- LuScZnIn (I4/mmm): HSE12s mean atomic volume 22.1 A^3/atom